First-principles data

At the r²SCAN level, trigonal Al1 Ni3 Si2 (P-3m1, no. 164) shows a bare conduction-electron plasma energy E_p of 6.21 eV, a minimum Drude plasma frequency over polarization directions of 5.85 eV, an energy of the lowest plasmon mode of 20.65 eV, a localized surface plasmon resonance quality factor −ε_1/ε_2 at 633 nm of 0.14, an α_s (opaque sample) of 40 % and a visible light transmittance of a 10 nm film of 25 %.